Task: estimate the LAK with a full core hole on r2SCAN geometries result for an O atom (neighbours Zn at 1.87 Å (which has 4 O), Zn at 1.93 Å (4 O), In at 2.07 Å (5 O)) in InGaZnO4 (amorphous, quench rate = 3 K/ps) (quenched sample no. 1, free of defects, convolved with a 1 eV broadening function, energies calibrated on the observed peak of ZnO) (remark: not checked against measurements; a learned potential made the glass).
Answer: O K-edge XANES peak height (absolute cross section, peak 1 of 3) 0.73 Mb, O K-edge XAS intensity at the top of peak 2 of 3 (as a cross section) 0.90 Mb and O K-edge XAS peak height (absolute cross section, 3rd of 3 peaks) 0.80 Mb